First-principles data

At the DFT-LDA level, Ga2SeTe2 monolayer, α-In2Se3 structure, selenium-gallium-tellurium-gallium-tellurium from the bottom (homogeneous switching at fixed cell, polar state with the fourfold cation beneath) (remark: not checked against measurements; rough, as the gap is nearly or fully closed; the gap closes away from the polar form, so it's sensitive to the k-mesh) shows an E_b (polar → reversed) of 71.04 meV per 5-atom cell and a backward polarization reversal barrier from the reversed form of 5.33 meV per 5-atom cell. According to r²SCAN+rVV10, In2SSe2 monolayer, α-In2Se3 structure, sulfur-indium-selenium-indium-selenium from the bottom (homogeneous switching at fixed cell, polar state with the fourfold cation beneath) (remark: not checked against measurements) has an E_b (polar → reversed) of 31.81 meV per 5-atom cell and a backward polarization reversal barrier from the reversed form of 25.05 meV per 5-atom cell. According to HSE06 on r²SCAN+rVV10 geometries, Ga2SSe2 quintuple layer of α-In2Se3 type (Se-Ga-S-Ga-Se from the top) (homogeneous polarization reversal with the lattice held fixed) (remark: not checked against measurements; not at this method's own saddle) has a polarization reversal barrier of 3.65 meV per 5-atom cell.